{"formula": "reaction Si3H8* → SiH3SiH2* + SiH3* on Ni/Si-terminated NiSi(111) precovered with 1.9 Me-amd per nm²", "case": "1.54 nm² cell, Me-amd: N,N'-dimethylacetamidinate", "xc": "RPBE//rev-vdW-DF2", "remark": "not checked against measurements; the layer rearranges into a higher form than its reference, and a lower one may exist; an adsorbed state may be short-lived; it may split as it lands; the search may have missed a lower arrangement of the layer", "reaction energy (each species adsorbed separately) [eV]": -1.89}
{"formula": "carbon-doped oxide (SiCOH) with one CH3 per Si (amorphous Si22C22O33H66 model)", "case": "reaction Si-O + CH3OH → Si-OCH3 + H-O of one molecule with one Si-O bond, mean from a sample of 3 typical bonds", "xc": "rev-vdW-DF2 on r2SCAN+rVV10 geometries", "remark": "the same calculation in r2SCAN+rVV10 missed its lab check on reaction energies; the glass is a bond-switching model", "reaction energy (from the free gas and the empty glass, negative if favourable) [eV]": 0.22}
{"formula": "SiHF* → SiF* + H* on Si-terminated ZrSi2(021) (c < a < b)", "xc": "optB88-vdW//rev-vdW-DF2", "remark": "not checked against measurements", "reaction energy (each species adsorbed separately) [eV]": -0.52}
{"formula": "surface step MoO2(CH3)I* + H* → MoO2I* + CH4* on the (111) face of molybdenum", "xc": "optB88-vdW//rev-vdW-DF2", "remark": "this method puts whole depositions too far uphill; a pose with a barely broken bond is lower", "reaction energy (each species adsorbed separately) [eV]": -0.06}
{"formula": "the reaction SiF2I2* → SiF2I* + I* on Mo/Si-terminated tetragonal MoSi2(110)", "xc": "r2SCAN+rVV10//rev-vdW-DF2", "remark": "not checked against measurements", "reaction energy (each species adsorbed separately) [eV]": -1.00}
{"formula": "reaction MoH2Cp2* + H* → MoHCp2* + H2* on Mo/N-terminated β-Mo2N(001)", "xc": "r2SCAN+rVV10//rev-vdW-DF2", "remark": "this method puts whole depositions too far uphill; an adsorbate's ring lies on the surface, and has nearly left its metal", "reaction energy (each species adsorbed separately) [eV]": 0.58}
{"formula": "hydrogenated amorphous silicon carbide (SiC:H) with 42% H (modelled as Si40C44H60)", "case": "reaction Si-C + HBr → Si-Br + H-C of one molecule with one Si-C bond, at one 1.89 Å bond picked for a low product, with the attacked Si bonded to 4 C, and the leaving C to 1 H and 3 Si at angles of 84°, 113° and 116° to the bond", "xc": "r2SCAN+rVV10", "remark": "this method missed its lab check on reaction energies; the glass is a bond-switching model", "reaction energy (from the free gas and the empty glass, negative if favourable) [eV]": -1.53}
{"formula": "the reaction SiH3N(CH3)2* → N(CH3)2* + SiH3* on Si-terminated C54-TiSi2(111) precovered with 8.8 Si per nm²", "case": "1.36 nm² cell", "xc": "rev-vdW-DF2", "remark": "not checked against measurements", "reaction energy (each species adsorbed separately) [eV]": -0.21}
{"formula": "CH3CH2OH* → CH3CHOH* + H* on Ir(111) precovered with 7.8 Cl/nm²", "case": "slab cell with a surface area of 1.03 nm²", "xc": "r2SCAN+rVV10//rev-vdW-DF2", "remark": "not checked against measurements; the layer rearranges into a higher form than its reference, and a lower one may exist; the search may have missed a lower arrangement of the layer", "reaction energy (each species adsorbed separately) [eV]": 0.87}
{"formula": "dissociation of adsorbed Al(CH2CHCH2)Cl into Al(CH2CHCH2)* and Cl* on Al-terminated NiAl(100)", "xc": "optB88-vdW//rev-vdW-DF2", "remark": "this method puts whole depositions too far uphill", "reaction energy (each species adsorbed separately) [eV]": -0.19}
{"formula": "the reaction SiH2N(CH3)2* → SiHN(CH3)2* + H* on Si-terminated HfSi(210) (axes b < c < a)", "xc": "optB88-vdW//rev-vdW-DF2", "remark": "not checked against measurements", "reaction energy (each species adsorbed separately) [eV]": 0.06}
{"formula": "dissociation of adsorbed CH3NCH into adsorbed CH3NC and H on the Al/Ru-terminated RuAl(110) surface", "xc": "r2SCAN+rVV10//rev-vdW-DF2", "remark": "not checked against measurements; the slab's lower magnetic state isn't used", "reaction energy (each species adsorbed separately) [eV]": -0.14}
{"formula": "elementary step Pt(CH2CHCH2)(CH2CHCH)* + * → Pt(CH2CHCH2)* + CH2CHCH* on Pt(111)", "xc": "RPBE//rev-vdW-DF2", "remark": "this method puts whole depositions too far uphill", "reaction energy (each species adsorbed separately) [eV]": -0.13}
{"formula": "amorphous phase of In2O3", "case": "reaction In-O + HCl → In-Cl + H-O of one molecule with one In-O bond, mean from a sample of 2 typical bonds", "xc": "PBE0-D3(BJ) on r2SCAN+rVV10 geometries", "remark": "the same calculation in r2SCAN+rVV10 missed its lab check on reaction energies; a learned potential made the glass; the search is unsure in glasses with a metal; at some sites it includes a lasting rearrangement of the glass", "reaction energy (from the free gas and the empty glass, negative if favourable) [eV]": 0.83}
{"formula": "AlH2I* → AlH2* + I* on Al/Cu-terminated θ-CuAl2(101)", "xc": "RPBE//rev-vdW-DF2", "remark": "this method puts whole depositions too far uphill", "reaction energy (each species adsorbed separately) [eV]": 0.01}
{"formula": "the reaction AlH(CH3)2* → Al(CH3)2* + H* on Al/Co-terminated CoAl(110) precovered with 6.6 CH3 per nm²", "case": "0.91 nm² cell", "xc": "optB88-vdW//rev-vdW-DF2", "remark": "this method puts whole depositions too far uphill; the layer rearranges into a higher form than its reference, and a lower one may exist; an adsorbed state may be short-lived", "reaction energy (each species adsorbed separately) [eV]": 0.05}